YPt₂CdP [P4/nmm] / r²SCAN / formation energy: -0.71 eV atom⁻¹
BaHgTe₂ [R-3m] / GGA-PBEsol / formation energy: -0.75 eV atom⁻¹
ZrSiS₄ [Cmmm] / SevenNet-l3i5 (machine-learned potential) / formation energy: -0.82 eV atom⁻¹
Pr₂MnTiO₆ [Fm-3m] / r²SCAN (remark: not the ground state; doubtful: it includes the strain energy of another functional's geometry) / formation energy: -3.14 eV atom⁻¹